DFT results

When the (100) face of monoclinic La2PdZn in P21/m (11.1 Å film) is calculated with PBEsol, the workfunction is 2.66 eV.
When the (11-20) face of rhombohedral ordered ScTe0.5S0.5 in R3m (3.8 Å film) is calculated with v2-sregTM, the workfunction is 3.75 eV.
We ran PBEsol on the (100) face of tetragonal CuSb2Sm in P4/nmm (4.3 Å film) and found that its workfunction is 3.72 eV.
We ran HSE12s on the (10-10) face of hexagonal Ba5Ca in P-62m (19.1 Å film) (remark: doubtful: the cells may differ in a second way, such as a distortion that only some of them made, so their differences needn't come from the stated change) and found that its workfunction is 2.31 eV.
We ran PBEsol on the (110) face of tetragonal In4La5Sr in P4/mmm (8.3 Å film) and found that its workfunction is 3.10 eV.
We ran HSE06 on the (101) face of tetragonal As4CaCu8 in I4/m (10.7 Å film) and found that its workfunction is 4.99 eV.
When a (110)-oriented slab of Ir4Mg (about 13 Å thick ({210} on the underlying cubic axes)) is calculated with r²SCAN, the workfunction is 5.09 eV.
We ran PBEsol on the (11-20) face of trigonal CrMoN4V2 in P3m1 (4.1 Å film) and found that its workfunction is 4.13 eV.